First-principles data

We ran HSE06 ΔSCF on r2SCAN+rVV10 geometries on a C atom (in C4H14HfN3; bonded to 3 H and N; one of 4 alike) of the adsorbed product of the step N-Hf(NMe2)3* + NH3 → N-Hf(NH2)(NMe2)2* + HNMe2 (earlier: Hf(NMe2)4 binds at N-H and loses NMe2 as HNMe2) on β-Si₃N₄(0001) surface with 6.0 NH₂ and 6.0 NH groups per nm² (θ = 0.67 nm⁻²) (remark: its lab check passed, but had no case like this; the product may have lower forms) and found that its core-level C 1s binding energy (from the vacuum level of the adsorbate-free surface, calibrated to one measured line) is 289.19 eV.

When a C atom (bonded to 2 H and 2 C; one of 2 alike) of intact adsorbed trimethyl(pyrrolidino)silane on Ru(0001) (clean surface) (θ = 0.99 nm⁻²) is calculated with r2SCAN ΔSCF on r2SCAN+rVV10 geometries (remark: its lab check passed, but had no case like this; the hole is probably overscreened in this small cell), the core-level C 1s binding energy (from the Fermi level, calibrated to one measured line) is 285.36 eV.

We ran PBEsol ΔSCF on r2SCAN+rVV10 geometries on a C atom (in a molecule with no bond to the surface; bonded to 3 H and Si; one of 3 alike) of intact adsorbed SiMe3(OEt) on α-cristobalite SiO2(101) with 4.9 single silanols per nm² (coverage 0.61 per nm²) (remark: its lab check passed, but had no case like this) and found that its core-level C 1s binding energy (from the vacuum level of the adsorbate-free surface, calibrated to one measured line) is 289.70 eV.

We ran PBEsol ΔSCF on r2SCAN+rVV10 geometries on a C atom (bonded to 2 H and 2 C; 4.2 Å above the adsorbate-free surface's top heavy atom) of intact adsorbed HexSH on Mo(110) (clean surface) (θ = 0.89 nm⁻²) (remark: its lab check passed, but had no case like this; at best metastable, as a reacted form is lower; the hole is probably overscreened in this small cell; a charge-transfer final state, so the main line may lie higher) and found that its core-level C 1s binding energy (from the Fermi level, calibrated to one measured line) is 285.58 eV.

We ran r2SCAN ΔSCF on r2SCAN+rVV10 geometries on a C atom (bonded to 2 O and C) of intact adsorbed EtCOOH on bare Ir(111) (coverage 0.98 per nm²) (remark: its lab check passed, but had no case like this) and found that its core-level C 1s binding energy (from the Fermi level, calibrated to one measured line) is 287.62 eV.

When a C atom (in C4H12NSi; bonded to 3 H and N; one of 2 alike) of the adsorbed product of the step SiMe2(NMe2)2 → SiMe2(NMe2)* + NMe2* on bare, unpassivated (0001) surface of the α polymorph of Al₂O₃ (θ = 0.73 nm⁻²) is calculated with PBEsol ΔSCF on r2SCAN+rVV10 geometries (remark: its lab check passed, but had no case like this; the product may have lower forms), the core-level C 1s binding energy (from the vacuum level of the adsorbate-free surface, calibrated to one measured line) is 290.65 eV.

When a C atom (bonded to 3 H and C) of intact adsorbed EtCOOH on Cu(111) (clean surface) (θ = 1.14 nm⁻²) is calculated with r2SCAN ΔSCF on r2SCAN+rVV10 geometries (remark: its lab check passed, but had no case like this; the hole is probably overscreened in this small cell; a charge-transfer final state, so the main line may lie higher), the core-level C 1s binding energy (from the Fermi level, calibrated to one measured line) is 285.96 eV.

When a surface C atom (bonded to 3 Si; level with the surface's top heavy atom; one of 8 alike) of bare 4H-SiC(11-20) is calculated with r2SCAN ΔSCF on r2SCAN+rVV10 geometries, the core-level C 1s binding energy (from the vacuum level, calibrated to one measured line) is 287.25 eV, the core-level C 1s binding-energy shift (relative to the substrate's own line) is -0.55 eV, the initial-state part of the C 1s shift (relative to the substrate's own line) is -0.44 eV and the final-state (screening) part of the C 1s shift (relative to the substrate's own line) is -0.11 eV.

We ran r2SCAN ΔSCF on r2SCAN+rVV10 geometries on a C atom (bonded to H and 2 C; one of 2 alike) of intact adsorbed CoCp(CO)2 on pristine TiN (100) facet (θ = 0.86 nm⁻²) (remark: its lab check passed, but had no case like this; partly dissociated, with a bond stretched by over 18%) and found that its core-level C 1s binding energy (from the Fermi level, calibrated to one measured line) is 283.96 eV.

When a C atom (bonded to 3 H and Si; one of 3 alike) of intact adsorbed SiMe3Cl on W(110) (clean surface) (θ = 0.88 nm⁻²) is calculated with RPBE ΔSCF on r2SCAN+rVV10 geometries (remark: its lab check passed, but had no case like this; at best metastable, as a reacted form is lower), the core-level C 1s binding energy (from the Fermi level, calibrated to one measured line) is 284.42 eV.

We ran r2SCAN ΔSCF on r2SCAN+rVV10 geometries on a C atom (bonded to H and 2 C, and to Al of the surface; one of 2 alike) of intact adsorbed RuCp2 on bare AlN(10-10) (coverage 1.08 per nm²) (remark: its lab check passed, but had no case like this; partly dissociated, with a bond stretched by over 18%) and found that its core-level C 1s binding energy (from the vacuum level of the adsorbate-free surface, calibrated to one measured line) is 289.46 eV.

We ran HSE06 ΔSCF on r2SCAN+rVV10 geometries on a C atom (bonded to O and 2 C) of intact adsorbed hexafluoroacetylacetone (enol) on bare a-InGaZnO₄ (θ = 0.86 nm⁻²) (remark: its lab check passed, but had no case like this; one small patch, and a learned potential made the glass; at best metastable, as a reacted form is lower; a bond of the surface opens) and found that its core-level C 1s binding energy (from the vacuum level of the adsorbate-free surface, calibrated to one measured line) is 292.99 eV.

We ran RPBE ΔSCF on r2SCAN+rVV10 geometries on a C atom (in CH3; bonded to 3 H, and to Si of the surface) of reacted AlMe2Cl (split into CH3AlCl (on Co and Si) and CH3 (on Si)) on bare CoSi2(111), ending in a Si-Co-Si trilayer (coverage 0.91 per nm²) (remark: its lab check passed, but had no case like this; other products may be lower) and found that its core-level C 1s binding energy (from the Fermi level, calibrated to one measured line) is 283.30 eV.

When a C atom (bonded to 3 H and N; one of 3 alike) of intact adsorbed AlH3(NMe3) on bare RuAl(110) (coverage 1.00 per nm²) is calculated with RPBE ΔSCF on r2SCAN+rVV10 geometries (remark: its lab check passed, but had no case like this; partly dissociated, with a bond stretched by over 18%; the hole is probably overscreened in this small cell; a charge-transfer final state, so the main line may lie higher), the core-level C 1s binding energy (from the Fermi level, calibrated to one measured line) is 286.77 eV.

We ran PBEsol ΔSCF on r2SCAN+rVV10 geometries on a C atom (bonded to 3 H and O; one of 3 alike) of gaseous trimethoxy(propyl)silane (Si(nPr)(OMe)3) (molecule in isolation) and found that its core-level C 1s binding energy (from the vacuum level, calibrated to one measured line) is 292.05 eV and its core-level C 1s binding-energy shift (relative to C bonded to 4 H in gaseous CH4) is 1.21 eV.

When a C atom (in C6H6N; bonded to H and 2 C; one of 5 alike) of the adsorbed product of the step NH2* + aniline → NHPh* + NH3 on GaN(101̄0) slab with each top Ga terminated by a single NH₂ and each top N by a single H (θ = 1.01 nm⁻²) is calculated with PBEsol ΔSCF on r2SCAN+rVV10 geometries (remark: its lab check passed, but had no case like this; the product may have lower forms), the core-level C 1s binding energy (from the vacuum level of the adsorbate-free surface, calibrated to one measured line) is 288.22 eV.

When a C atom (bonded to 3 H, N and Hf) of intact adsorbed Hf(NEtMe)4 on surface-hydroxylated m-HfO₂(1̄11) (2.3 OH_t and 2.3 OH_br per nm²) (θ = 0.76 nm⁻²) is calculated with HSE06 ΔSCF on r2SCAN+rVV10 geometries (remark: its lab check passed, but had no case like this), the core-level C 1s binding energy (from the vacuum level of the adsorbate-free surface, calibrated to one measured line) is 290.02 eV.

We ran r2SCAN ΔSCF on r2SCAN+rVV10 geometries on diamond(111), with one H on each top C atom and found that its core-level C 1s binding energy (interior line, about 2 Å deep, from the vacuum level, calibrated to one measured line) is 288.20 eV.

When a C atom (bonded to H and 2 O) of intact adsorbed HCOOH on Ge(100)-p(2×2) (clean, buckled dimers) (θ = 0.78 nm⁻²) is calculated with PBEsol ΔSCF on r2SCAN+rVV10 geometries (remark: less sure, as electrons probably drifted into a level that the hole pulls down), the core-level C 1s binding energy (from the vacuum level of the adsorbate-free surface, calibrated to one measured line) is 293.13 eV.

We ran HSE06 ΔSCF on r2SCAN+rVV10 geometries on a C atom (in C6H4N3; bonded to N and 2 C; one of 2 alike) of reacted benzotriazole (split into C6H4N3 (on Zr) and H (on O)) on hydroxylated monoclinic ZrO₂ (1̄11) facet with 4.5 μ-OH groups per nm² (θ = 0.75 nm⁻²) (remark: its lab check passed, but had no case like this; other products may be lower) and found that its core-level C 1s binding energy (from the vacuum level of the adsorbate-free surface, calibrated to one measured line) is 290.29 eV.

We ran HSE06 ΔSCF on r2SCAN+rVV10 geometries on a C atom (bonded to H, N and 2 C; one of 2 alike) of gaseous diisopropylamine (HNiPr2) (molecule in isolation) and found that its core-level C 1s binding energy (from the vacuum level, calibrated to one measured line) is 291.20 eV and its core-level C 1s binding-energy shift (relative to C bonded to 4 H in gaseous CH4) is 0.36 eV.

We ran HSE06 ΔSCF on r2SCAN+rVV10 geometries on a C atom (in C4H8O; bonded to 3 H and C) of reacted butanal (inserted into a surface Si-Si bond) on (OH + H)/Si(100)-(2×1) (one pair per dimer, all OH on one side of the row) (θ = 0.85 nm⁻²) (remark: other products may be lower) and found that its core-level C 1s binding energy (from the vacuum level of the adsorbate-free surface, calibrated to one measured line) is 289.47 eV.

We ran PBEsol ΔSCF on r2SCAN+rVV10 geometries on a C atom (in C2H3O2; bonded to 3 H and C) of reacted acetic acid (split into C2H3O2 (on La) and H (on O)) on clean (0001) surface of hexagonal La₂O₃ (θ = 0.83 nm⁻²) (remark: its lab check passed, but had no case like this; other products may be lower; a little less sure, as it converged slowly) and found that its core-level C 1s binding energy (from the vacuum level of the adsorbate-free surface, calibrated to one measured line) is 290.07 eV.